Calculated properties

amorphous indium gallium zinc oxide with an atomic ratio of In:Ga:Zn = 1:3:2, Ga atom (neighbours O at 1.83, 1.84, 1.85 and 1.89 Å; nearest metal Ga at 3.12 Å; 6.7 Å from the defect) at an O vacancy holding one H (charge 0; as H on metal; the missing O was bonded to 1 In, 1 Ga and 2 Zn; nearest metals Ga at 1.6 Å, Zn at 1.9 Å, In at 2.6 Å, Zn at 2.6 Å and Zn at 3.6 Å) by DFT-r2SCAN (remark: a learned potential made the glass; it may ionize in a larger cell; this form is never the stable one in HSE06) => s-orbital spin population in the atom's PAW sphere 0.003 electrons, p-projected spin density integrated over the atomic PAW sphere 0.002 electrons, nd↑ − nd↓ in the atom's PAW sphere 0.000 electrons
EtNH2 adsorbed on α-cristobalite SiO2(101) with 4.9 single silanols per nm², coverage 0.61 per nm², intact by HSE06-D3//r2SCAN+rVV10 (remark: the same calculation in r2SCAN+rVV10 missed its lab check) => electronic adsorption energy ΔE_ads, exothermic negative -0.91 eV
ZnO (zinc oxide), (Hᵢ–Ag_Zn) defect complex, charge 0 by DFT-r2SCAN (remark: such values missed their lab check) => initial-state chemical shift of the oxygen 1s binding energy for one atom 2.0 Å from the centre of the defect, referenced to the perfect lattice 1.23 eV, initial-state chemical shift of the O 1s binding energy with respect to the defect-free host, averaged over 2 atoms located 2.4 Å from the center of the defect -0.35 eV, initial-state chemical shift of the oxygen 1s binding energy for one atom 2.5 Å from the centre of the defect, referenced to the perfect lattice -0.28 eV, initial-state chemical shift of the oxygen 1s binding energy for one atom 3.2 Å from the centre of the defect, referenced to the perfect lattice 0.15 eV, initial-state chemical shift of the O 1s binding energy with respect to the defect-free host, averaged over 2 atoms located 4.0 Å from the center of the defect 0.06 eV
2-atom Co cluster on a single sheet of h-BN, unreacted with the surface by HSE06+D3(BJ)//r2SCAN+rVV10 (remark: the same calculation in r2SCAN+rVV10 missed its lab check) => energy of the heaped or upright form less the flat-lying form -0.37 eV
Co solute at the Σ7(321)[1̄11] STGB of fcc Rh, substituting for Rh 3.4 Å from the boundary plane, one solute atom per 0.81 nm² by DFT-r2SCAN (remark: this method missed its lab check) => E_seg relative to a substitutional site in bulk Rh (negative if bound) -0.04 eV
O₂ adsorbed on the Cu(111) surface by r2SCAN+rVV10//rev-vdW-DF2 (remark: the same calculation in rev-vdW-DF2 missed its lab check on binding energies) => harmonic-oscillator adsorption free energy at 10 Pa, 200 °C 0.03 eV, harmonic-oscillator adsorption free energy at 10 Pa, 300 °C 0.28 eV, harmonic-oscillator adsorption free energy at 10 Pa, 400 °C 0.52 eV
CH₃C on HfN(100) with mixed Hf/N termination, 1.03 nm² cell by optB88-vdW//rev-vdW-DF2 (remark: not checked against measurements; the program warned about an electronic state) => mean reaction energy per adsorbate for forming the adlayer from CH₄(g) and H₂(g), at 6.8 nm⁻² 2.75 eV, mean reaction energy per adsorbate for forming the adlayer from CH₄(g) and H₂(g), at 7.8 nm⁻² 2.83 eV, mean reaction energy per adsorbate for forming the adlayer from CH₄(g) and H₂(g), at 8.8 nm⁻² 2.92 eV, mean reaction energy per adsorbate for forming the adlayer from CH₄(g) and H₂(g), at 9.7 nm⁻² 3.07 eV
In₂O₃ (amorphous), O atom (neighbours In at 2.04 Å (which has 4 O), In at 2.08 Å (6 O), In at 2.15 Å (5 O); 2.31 Å from the defect) at an O vacancy (charge 0; the missing O was bonded to 4 In; nearest metals In at 1.8 Å, In at 2.0 Å, In at 2.6 Å, In at 3.0 Å and In at 3.7 Å) by r2SCAN with a full core hole (remark: such values missed their lab check; a learned potential made the glass; it may ionize in a larger cell) => chemical shift of the O K absorption edge onset vs. the same atom with the defect absent -0.48 eV, ΔE_centroid (O K-edge XAS, relative to the same atom without the defect) -0.37 eV
Mo(110), with half a layer of O in threefold hollows (2×1), surface Mo atom (bonded to O and 10 Mo, and to N of the adsorbate; 1.0 Å below the adsorbate-free surface's top heavy atom) beside intact adsorbed Sn(NMe2)4, coverage 0.89 per nm² by r2SCAN+rVV10 => bond length d(Mo-O) 2.19 Å, shortest Mo–Mo bond length 2.56 Å, largest bonded Mo–Mo distance 3.30 Å, Mo–N(ads) bond length 2.30 Å
reaction Ru(C6H6)(chd)* → Ru(cyclo[CCHCHCHCHCH])(chd)* + H* on Al-terminated RuAl(100), chd: 1,3-cyclohexadiene by harmonic transition-state theory on RPBE//rev-vdW-DF2 (remark: the barrier may be too low, as DFT didn't follow the whole path) => lg(k_rev/s⁻¹) at 300 °C, site-normalised, unit coverages -8.8, reactive sticking coefficient at 300 °C (log10) -16.6
a single W adatom on monolayer WSe2 by transition-state theory on PBEsol with r2SCAN+rVV10's prefactor (remark: the same calculation in r2SCAN+rVV10 missed its lab check on barriers; the adatom is metastable, as it's lower once it enters or rearranges the surface) => single-path hopping rate in the most favourable direction at 25 °C 99000 s⁻¹, single-path hopping rate in the most favourable direction at 100 °C 3.4e+06 s⁻¹, single-path hopping rate in the most favourable direction at 250 °C 2e+08 s⁻¹, single-path hopping rate in the most favourable direction at 400 °C 1.8e+09 s⁻¹
fourth transition state in the aqueous cleavage of the Si-Ge bond of Si(GeH3)(OH)2-GeH3 (a cluster model of SiGe) by H2F3⁻, 3 further explicit waters, etchant at 1 mol/L, associative path; at this point: 5 H transfers by B3LYP-D4/C-PCM => Si(central)–Ge(leaving) bond length 4.121 Å, magnitude of the imaginary frequency ν‡ 1238 cm⁻¹
pyridine adsorbed on Si0.5Ge0.5(100)-(2×1), with one Cl on each dimer atom, coverage 0.82 per nm², intact by rev-vdW-DF2//r2SCAN+rVV10 (remark: not checked against measurements; one random arrangement of the alloy; a bond of the surface opens) => electronic adsorption energy ΔE_ads, exothermic negative -0.55 eV
electron-impact fragmentation of PHCl₂ gas into the cation PCl₂⁺ and the atomic anion H⁻ by CCSD(T)//ωB97X-D3(BJ) (remark: not checked against measurements) => reaction threshold energy from thermochemistry at 0 K 10.93 eV
gaseous OsO3F2, name: difluorotrioxoosmium by ωB97M-V//ωB97X-D3(BJ) (remark: spin-contaminated) => oxygen 2p content of the orbital vacated by vertical electron removal 91 %, fluorine 2p content of the orbital vacated by vertical electron removal 7 %, √⟨r²⟩ of the orbital emptied upon vertical ionization 1.8 Å
benzene adsorbed on amorphous Si3N4 with 4.3 NH2 and 4.3 NH per nm², coverage 0.86 per nm², intact by r2SCAN+rVV10 (remark: not checked against measurements; one small patch, and a learned potential made the glass; the surface is metastable, as it has a lower form) => electronic adsorption energy ΔE_ads, exothermic negative -0.53 eV